Simulation summary

initially clean Al(111) with 10.9 F atoms added per nm², recoil ejection of AlF from the surface, kick along the outward normal to the group AlF as a whole with ligands that it shared with its neighbours, which has 6 Al-Al and 1 F-Al bonds to the surface and whose Al lies 4.28 Å below the highest atom, 0.83 nm² cell at 0 K; RPBE on r2SCAN geometries (remark: the same calculation in r2SCAN missed its lab check on differences between elements' cohesive energies); frozen-atom removal energy (to take neutral AlF far away with every atom frozen) 3.52 eV
restructured form of amorphous SiO2 with F, recoil ejection of SiF from the surface, outward momentum normal to the surface imparted to the entire SiF moiety, attached via 3 Si–O bonds with its Si lying 1.22 Å beneath the topmost atom, 1.45 nm² simulation cell, 0 K; HSE06 on r2SCAN geometries (remark: not checked against measurements; a learned potential made the glass); frozen-atom removal energy (to take neutral SiF far away with every atom frozen) 16.18 eV
fluorinated α-Al2O3(0001), with 15.3 bridging F per nm², recoil ejection of O from the surface, kick 50° from the outward normal at a random open azimuth to the O atom, which has 4 O-Al bonds to the surface and lies 2.07 Å below the highest atom, 1.37 nm² cell at 0 K; r2SCAN meta-GGA (remark: not checked against measurements); frozen-atom removal energy (to take neutral O far away with every atom frozen) 10.41 eV
initially bare cubic TaN(100), then modified (added O: 5.2 per nm²), recoil ejection of N from the surface, PKA: N with 3 N–Ta bonds to the surface, depth from topmost atom: 0.81 Å, direction: outward normal, cell: 0.77 nm², temperature: 0 K; r2SCAN+rVV10 on r2SCAN geometries (remark: not checked against measurements; r2SCAN probably overstates the slab's magnetism); frozen-atom removal energy (to take neutral N far away with every atom frozen) 8.18 eV
β-Si3N4(0001) (NH2 6.0 nm⁻², NH 6.0 nm⁻²) with an added HF loading of 1.3 nm⁻², recoil ejection of H from the surface, kick along the outward normal to the H atom and not to its ligands, which has 1 H-F bond to the surface or its ligands and lies 1.54 Å below the highest atom, 1.50 nm² cell at 0 K; RPBE on r2SCAN geometries (remark: not checked against measurements); frozen-atom removal energy (to take neutral H far away with every atom frozen) 4.99 eV
H-terminated Si0.5Ge0.5(100)-(2×1) (one H per dimer atom) after addition of 2.4 HF per nm², recoil ejection of F from the surface, F recoil perpendicular to and away from the surface, outermost site, 1 F–Si surface bond, cell area 1.22 nm², 0 K; RPBE on r2SCAN geometries (remark: not checked against measurements); frozen-atom removal energy (to take neutral F far away with every atom frozen) 6.38 eV
a-HfO2 with 6.7 OH per nm², modified by swapping OH for Cl at 6.7 per nm², recoil ejection of HfCl from the surface, collective outward-normal kick to HfCl including bridging ligands, 3 Hf-O, 3 Hf-Cl and 1 Cl-Hf surface bonds, Hf 3.66 Å below the highest atom, 1.19 nm² cell, 0 K; r2SCAN meta-GGA (remark: not checked against measurements; a learned potential made the glass); frozen-atom removal energy (to take neutral HfCl far away with every atom frozen) 19.06 eV
initially bare Ge(100), with buckled dimers (p(2×2)), then modified (added HF: 0.8 per nm²), recoil ejection of H from the surface, kick along the outward normal to the H atom, which has 1 H-Ge bond to the surface and lies 0.14 Å below the highest atom, 1.28 nm² cell at 0 K; r2SCAN+rVV10 on r2SCAN geometries (remark: the same calculation in r2SCAN missed its lab check on differences between elements' cohesive energies); frozen-atom removal energy (to take neutral H far away with every atom frozen) 3.14 eV